Computed values

formula  symmetry  case  functional  remark  result
orthorhombic TaMoAs2  Imm2, No. 44  (100) biaxial strain, ε = -1%  HSE06  -  electronic DOS in a window of about ±0.2 eV centered on the Fermi energy 0.262 states/eV per atom; mean carrier speed at the Fermi energy 6.002 10⁵ m/s
Mo2N  P-31m  on the lattice of V2N  PBEsol  -  electronic DOS in a window of about ±0.2 eV centered on the Fermi energy 0.564 states/eV per atom
tetragonal ordered Mg0.5Zn0.5Zr2  P4/mmm, No. 123  -  r2SCAN+SOC  -  electronic DOS in a window of about ±0.2 eV centered on the Fermi energy 0.899 states/eV per atom
tetragonal LaYCuZn  P4mm, No. 99  -  r2SCAN  -  electronic DOS in a window of about ±0.2 eV centered on the Fermi energy 0.887 states/eV per atom; mean carrier speed at the Fermi energy 3.364 10⁵ m/s; polarization-averaged intraband plasma energy 4.144 eV; in-plane Drude plasma frequency 4.353 eV; c-axis unscreened plasma energy 3.691 eV; (ρλ)_avg over directions 13.38 10⁻¹⁶ Ω m²
orthorhombic Na2PtP2  Cmcm, No. 63  -  HSE06  -  electronic DOS in a window of about ±0.2 eV centered on the Fermi energy 0.045 states/eV per atom
Ta2CrMn  P4/mmm  -  HSE06  -  electronic DOS in a window of about ±0.2 eV centered on the Fermi energy 0.659 states/eV per atom; mean carrier speed at the Fermi energy 4.392 10⁵ m/s
CaAgSi3  I4mm  -  r2SCAN  -  electronic DOS in a window of about ±0.2 eV centered on the Fermi energy 0.204 states/eV per atom; polarization-averaged intraband plasma energy 5.682 eV; in-plane Drude plasma frequency 6.732 eV; c-axis unscreened plasma energy 2.492 eV; (ρλ)_avg over directions 17.25 10⁻¹⁶ Ω m²; bulk resistivity × MFP, basal plane 12.72 10⁻¹⁶ Ω m²
Pt5InGe  P4/mmm  -  SCAN  -  electronic DOS in a window of about ±0.2 eV centered on the Fermi energy 0.408 states/eV per atom
tetragonal TaGe2  I4/mmm, No. 139  in the unit cell of MoGe2  SCAN  -  electronic DOS in a window of about ±0.2 eV centered on the Fermi energy 0.250 states/eV per atom; mean carrier speed at the Fermi energy 8.481 10⁵ m/s
orthorhombic MoTi3CN  Amm2, No. 38  -  HISS  -  electronic DOS in a window of about ±0.2 eV centered on the Fermi energy 0.290 states/eV per atom
tetragonal HfPd5Al  P4/mmm, No. 123  -  PBEsol  -  electronic DOS in a window of about ±0.2 eV centered on the Fermi energy 0.182 states/eV per atom; modulus of rigidity (Hill average) 74.73 GPa; Young's modulus (Voigt–Reuss–Hill average) 196.3 GPa; elastic constant C11 253.9 GPa; elastic constant C12 139.9 GPa; elastic constant C13 135.6 GPa
cubic LuPd4In  F-43m, No. 216  -  TASK  -  electronic DOS in a window of about ±0.2 eV centered on the Fermi energy 0.455 states/eV per atom
Ti2AuC MAX phase  -  -  r2SCAN+SOC  -  electronic DOS in a window of about ±0.2 eV centered on the Fermi energy 0.739 states/eV per atom
Zr4InC2Se  P-6m2  -  HSE06  -  electronic DOS in a window of about ±0.2 eV centered on the Fermi energy 0.160 states/eV per atom
cubic VZn7  Fm-3m, No. 225  -  optPBE-vdW  -  electronic DOS in a window of about ±0.2 eV centered on the Fermi energy 0.412 states/eV per atom
trigonal RbMoSeO6  P312, No. 149  uniaxially strained by +3% along [11-20]  OFR2  -  electronic DOS in a window of about ±0.2 eV centered on the Fermi energy 0.194 states/eV per atom; E(ε) − E(0) 3.832 meV/atom; uniaxial stress (+ tensile, − compressive) 3.122 GPa
rhombohedral CoCuAl4  R-3m, No. 166  -  HSE06  -  electronic DOS in a window of about ±0.2 eV centered on the Fermi energy 0.368 states/eV per atom; modulus of rigidity (Hill average) 47.52 GPa; Young's modulus (Voigt–Reuss–Hill average) 124.2 GPa; elastic constant C11 176.9 GPa; elastic constant C12 61.59 GPa; elastic constant C13 79.62 GPa
hexagonal Ni3SbSn2  P6/mmm, No. 191  -  rSCAN  -  electronic DOS in a window of about ±0.2 eV centered on the Fermi energy 0.644 states/eV per atom
Ag2ZnAsS4  I-42m  -  PBEsol  -  electronic DOS in a window of about ±0.2 eV centered on the Fermi energy 0.333 states/eV per atom; modulus of rigidity (Hill average) 8.29 GPa; Young's modulus (Voigt–Reuss–Hill average) 23.88 GPa; elastic constant C11 78.14 GPa; elastic constant C12 57.93 GPa; elastic constant C13 62.53 GPa
hexagonal ZnMoN2  P63mc, No. 186  +3% biaxial strain in (10-10), no Poisson relaxation  r2SCAN  -  electronic DOS in a window of about ±0.2 eV centered on the Fermi energy 0.036 states/eV per atom; E(ε) − E(0) 36.22 meV/atom; half-trace of the in-plane stress tensor (compression negative) 16.98 GPa
tetragonal YCuZn5  P4/mmm, No. 123  -  r2SCAN+rVV10+SOC  -  electronic DOS in a window of about ±0.2 eV centered on the Fermi energy 0.459 states/eV per atom
L21 MnFe2Ga  Fm-3m  -  PBEsol  not the ground state  electronic DOS in a window of about ±0.2 eV centered on the Fermi energy 0.428 states/eV per atom; mean carrier speed at the Fermi energy 1.651 10⁵ m/s; spin polarization near the Fermi level 75.79 %; maximum spin magnetic moment on a single atom 2.338 Bohr magnetons
Sc3TiIn4  I4/mmm  on the lattice of LuSc3In4  LDA  -  electronic DOS in a window of about ±0.2 eV centered on the Fermi energy 1.123 states/eV per atom; spin polarization near the Fermi level -2.17 %; maximum spin magnetic moment on a single atom 0.359 Bohr magnetons
tetragonal GdSnN  P4/nmm, No. 129  at a pressure of 2 GPa  PBEsol+SOC  -  electronic DOS in a window of about ±0.2 eV centered on the Fermi energy 0.478 states/eV per atom; maximum spin magnetic moment on a single atom 6.648 Bohr magnetons; highest atom-resolved orbital moment m_L in absolute value 0.010 Bohr magnetons
cubic Ba2ErSbO6  Fm-3m, No. 225  -  PBEsol  -  electronic DOS in a window of about ±0.2 eV centered on the Fermi energy 0.898 states/eV per atom; spin polarization near the Fermi level -100 %; maximum spin magnetic moment on a single atom 2.842 Bohr magnetons
ScCuIn  P63/mmc  -  HSE06  -  electronic DOS in a window of about ±0.2 eV centered on the Fermi energy 0.540 states/eV per atom; modulus of rigidity (Hill average) 49.03 GPa; Young's modulus (Voigt–Reuss–Hill average) 122.9 GPa; elastic constant C11 168.6 GPa; elastic constant C12 69.73 GPa; elastic constant C13 43.93 GPa
MgYCu2  P63/mmc  -  SG4  -  electronic DOS in a window of about ±0.2 eV centered on the Fermi energy 0.756 states/eV per atom
TiMoSi4  C2/m  -  rev-vdW-DF2  -  electronic DOS in a window of about ±0.2 eV centered on the Fermi energy 0.333 states/eV per atom
trigonal SnSeTe  P-3m1, No. 164  (0001) biaxial strain, ε = -3%  v2-sregTM  -  electronic DOS in a window of about ±0.2 eV centered on the Fermi energy 0.412 states/eV per atom
YNiSi  P-6m2  on the lattice of YAuSi  OFR2  -  electronic DOS in a window of about ±0.2 eV centered on the Fermi energy 0.843 states/eV per atom; mean carrier speed at the Fermi energy 4.028 10⁵ m/s; maximum spin magnetic moment on a single atom 0.001 Bohr magnetons
trigonal HgSbAs  P3m1, No. 156  -  HSE06  -  electronic DOS in a window of about ±0.2 eV centered on the Fermi energy 0.234 states/eV per atom; mean carrier speed at the Fermi energy 8.612 10⁵ m/s; modulus of rigidity (Hill average) 9.54 GPa; Young's modulus (Voigt–Reuss–Hill average) 22.95 GPa; elastic constant C11 63.29 GPa; elastic constant C12 10.17 GPa
rhombohedral In3AlSb2As2  R3m, No. 160  -  HSE06  -  electronic DOS in a window of about ±0.2 eV centered on the Fermi energy 0.020 states/eV per atom